Computed values

Formula & System & Theory & Remark & ¹⁹³Ir isotropic hyperfine parameter a [MHz] \\
\hline
wurtzite ZnO & Ir on the Zn site (Ir_Zn), charge +2, spin 1/2, about Cs symmetry, nucleus: Ir with 5 O at 1.92 to 2.07 Å, part of the defect and with the most spin & HSE06 hybrid DFT & transition-metal guests' couplings missed their lab check; sensitive to the k-mesh; much of the isotropic part may be the PAW potential's error; the PAW potential made test molecules' isotropic parts too large; rough, as it's sensitive to the k-mesh; the orbital term is left out, and may be large; the isotropic part lacks core polarization; in a test radical the isotropic part was over 25% off the all-electron value & -41.3 \\